| Compound | System | Theory | Remark | Result |
|---|---|---|---|---|
| bare W(110) surface | reaction AlCl3 → AlCl2* + Cl* at a full inhibitor layer of aniline (bound by aniline → C6H6N* + ½ H2; 2.7 per nm²), 1.48 nm² cell | r²SCAN+rVV10 | the inhibitors move aside, over an unknown barrier | reacting Al-Cl distance at the transition state 2.93 angstrom; reacting Al-W distance at the transition state 2.91 angstrom; reacting Cl-W distance at the transition state 3.29 angstrom |
| Si(110) surface with each topmost Si atom capped by one hydrogen atom | reaction Si-H* + Ru(dmbd)(CO)3 → Si-Ru(CO)3(dmbd·H)* (Ru(dmbd)(CO)3 = tricarbonyl(2,3-dimethylbutadiene)ruthenium), 1.25 nm² cell | ωB97M-V//r²SCAN+rVV10 | not checked against measurements | reaction energy to the adsorbed products, relative to the separated reactants 0.30 eV |
| a-HfO2 (6.7 OH nm⁻²) bearing Ru(chd)(CO)2* from Ru(chd)(CO)3 → Ru(chd)(CO)2* + CO | reaction Ru(chd)(CO)2* + H2 → Ru(chd)(CO)2(H2) (which leaves the surface), 1.19 nm² cell, gas at 10 Pa | transition-state theory on r²SCAN+rVV10 | not checked against measurements; one patch of a glass that a learned potential made | log10 of the site-normalized net reaction rate in s⁻¹ at 150 °C, with competing channels neglected -2.5; log10 of the site-normalized net reaction rate in s⁻¹ at 250 °C, with competing channels neglected -0.8; log10 of the site-normalized net reaction rate in s⁻¹ at 350 °C, with competing channels neglected 0.0; log10 of the site-normalized net reaction rate in s⁻¹ at 450 °C, with competing channels neglected 0.6 |
| amorphous SiO2 with 4.1×10¹⁴ OH/cm² | reaction O-[C3H9Si]* + Mo(MeCp)(CO)2(NO) → O-Mo(CO)2(NO)* + [C3H9Si]MeCp (Mo(MeCp)(CO)2(NO) = dicarbonyl(methylcyclopentadienyl)(nitrosyl)molybdenum) at a full inhibitor layer of (dimethylamino)trimethylsilane (bound by SiMe3(NMe2) + H* → SiC3H9* + C2H7N; 2.8 per nm²), less one molecule per cell,, 1.45 nm² cell | r²SCAN+rVV10 | not checked against measurements; one patch of a glass that a learned potential made; the slab has a lower form | reaction energy to the adsorbed products, relative to the separated reactants 2.35 eV; ΔE_r for non-interacting reactants going to non-interacting products 2.57 eV |
| NH2/NH-terminated amorphous Si3N4 (4.3 NH2/nm², 4.3 NH/nm²) | bis(ethylcyclopentadienyl)ruthenium adsorbed on a full inhibitor layer of phenol (bound by phenol → C6H5O* + H*; 1.7 per nm²), 1.16 nm² cell, gas at 10 Pa | transition-state theory on r²SCAN+rVV10 | not checked against measurements; one patch of a glass that a learned potential made; the slab has a lower form; with estimated vibrations | log₁₀ of the equilibrium fractional surface coverage of the undissociated molecule at 250 °C, reactions excluded -4.9 |
| bare Ru(0001) surface | reaction C8H20NSi* → CH2* + C7H18NSi* at a full inhibitor layer of (tert-butyl)(dimethylamino)dimethylsilane (bound by SiMe2(tBu)(NMe2) → SiC8H20N* + ½ H2; 1.9 per nm²), 1.57 nm² cell | transition-state theory on rev-vdW-DF2//r²SCAN+rVV10 | r2SCAN+rVV10 missed its lab check on layers' densities and losses; faster ways of decomposing weren't searched; other bonds change too; the product can fall back, so it assumes a further step that takes 1 s; the products may lie far above their lowest places; with estimated vibrations | log10 of the site-normalized net reaction rate in s⁻¹ at 150 °C, with competing channels neglected -3.1; log10 of the site-normalized net reaction rate in s⁻¹ at 250 °C, with competing channels neglected -2.6; log10 of the site-normalized net reaction rate in s⁻¹ at 350 °C, with competing channels neglected -2.3; log10 of the site-normalized net reaction rate in s⁻¹ at 450 °C, with competing channels neglected -2.0 |
| bare Cu(111) surface | reaction Ru(chd)(CO)3 → Ru(chd)(CO)2* + CO* (Ru(chd)(CO)3 = tricarbonyl(1,3-cyclohexadiene)ruthenium) at a full inhibitor layer of acetylacetone (enol) (bound by Hacac → C5H7O2* + ½ H2; 2.7 per nm²), less one molecule per cell,, 1.48 nm² cell, gas at 10 Pa | transition-state theory on rev-vdW-DF2//r²SCAN+rVV10 | not checked against measurements; the inhibitors move aside, over an unknown barrier; with estimated vibrations | Arrhenius activation energy E_a with the adsorbed state as initial state, T = 250 °C 0.60 eV; log10 of the surface reaction rate constant relative to the adsorbed state, k in s⁻¹, T = 250 °C 5.7; log10 k_r (reverse reaction, k_r in s⁻¹) at 250 °C 4.8; log10(forward TOF / s⁻¹) at 250 °C, without the back reaction 0.2 |
| amorphous Al2O3 with 7.2 OH per nm² | reaction [C2H3O2]* + MoO2(acac)2 → acac* + [C2H3O2]MoO2(acac)* (MoO2(acac)2 = bis(acetylacetonato)dioxomolybdenum) at a full inhibitor layer of acetic acid (bound by AcOH + OH* → C2H3O2* + H2O; 5.4 per nm²), less one molecule per cell,, 1.11 nm² cell, gas at 10 Pa | transition-state theory on r²SCAN+rVV10 | not checked against measurements; from a constrained structure, not a true saddle; one patch of a glass that a learned potential made; the product can fall back, so it assumes a further step that takes 1 s; the reference layer relaxed to a lower form; the slab has a lower form; with estimated vibrations | log10 of the site-normalized net reaction rate in s⁻¹ at 150 °C, with competing channels neglected -23.5; log10 of the site-normalized net reaction rate in s⁻¹ at 250 °C, with competing channels neglected -22.3; log10 of the site-normalized net reaction rate in s⁻¹ at 350 °C, with competing channels neglected -21.6 |
| bare W2N(001) (tetragonal, β-Mo2N-type) | reaction MoCl5 → MoCl4* + Cl*, 1.46 nm² cell, gas at 10 Pa | transition-state theory on optB88-vdW//r²SCAN+rVV10 | r2SCAN+rVV10 missed its lab check on sticking probabilities; its electronic state is in doubt; no saddle was found; the product can fall back, so it assumes a further step that takes 1 s; the slab has a lower form | log10 of the site-normalized net reaction rate in s⁻¹ at 150 °C, with competing channels neglected -1.2; log10 of the site-normalized net reaction rate in s⁻¹ at 250 °C, with competing channels neglected -0.8; log10 of the site-normalized net reaction rate in s⁻¹ at 350 °C, with competing channels neglected -0.6; log10 of the site-normalized net reaction rate in s⁻¹ at 450 °C, with competing channels neglected -0.4 |
| bare Co(0001) surface | H2 adsorbed on a full inhibitor layer of ethanol (bound by EtOH → C2H5O* + ½ H2; 5.4 per nm²), 1.47 nm² cell | rev-vdW-DF2//r²SCAN+rVV10 | r2SCAN+rVV10 missed its lab check on layers' densities and losses; a bond of the adsorbed molecule is much longer than in the gas | adsorption energy for molecular (undissociated) adsorption, negative if favorable 0.01 eV |
| bare Mo(110) surface | reaction CHO2* + H2 → HCOOH + H* at a full inhibitor layer of HCOOH (bound by HCOOH → CHO2* + ½ H2; 7.2 per nm²), 1.54 nm² cell | r²SCAN+rVV10 | this method missed its lab check on layers' densities and losses; a lower path may exist; the saddle may be that of another motion | activation barrier relative to the adsorbed state 1.47 eV; transition-state energy relative to the separated reactants 1.36 eV |
| clean (100)-oriented TiN surface | reaction Mo(CO)6 → Mo(CO)5* + CO* at a full inhibitor layer of butanoic acid (bound by nPrCOOH → C4H7O2* + ½ H2; 5.6 per nm²), 1.78 nm² cell, gas at 10 Pa | transition-state theory on optB88-vdW//r²SCAN+rVV10 | not checked against measurements; from a constrained structure, not a true saddle; its electronic state is in doubt; with estimated vibrations | Arrhenius activation energy E_a with the adsorbed state as initial state, T = 250 °C 4.89 eV; log10 of the surface reaction rate constant relative to the adsorbed state, k in s⁻¹, T = 250 °C -36.5; log10 of the reactive sticking coefficient at 250 °C -48.1 |
| hydroxylated hexagonal La2O3(0001), with 10.0 OH per nm² | tricarbonyl(trimethylenemethane)ruthenium adsorbed on a full inhibitor layer of butanethiol (bound by BuSH + OH* → C4H9S* + H2O; 5.8 per nm²), less one molecule per cell,, 1.20 nm² cell | transition-state theory on rev-vdW-DF2//r²SCAN+rVV10 | not checked against measurements; the slab has a lower form; the surface has many forms, and lower ones may exist; with estimated vibrations | log10 of the rate coefficient for molecular desorption in s⁻¹ at 150 °C 12.0 |
| bare cubic-phase TaN(100) with a distortion | reaction HfCp(OMe)3 → Hf(C5H5)(OMe)2* + OMe* (HfCp(OMe)3 = (cyclopentadienyl)trimethoxohafnium), 1.54 nm² cell | optB88-vdW//r²SCAN+rVV10 | r2SCAN+rVV10 missed its lab check on barriers; a structure isn't fully relaxed; its electronic state is in doubt; the ideal slab's distortion is peculiar to this cell | activation barrier relative to the adsorbed state 1.78 eV; transition-state energy relative to the separated reactants -2.40 eV |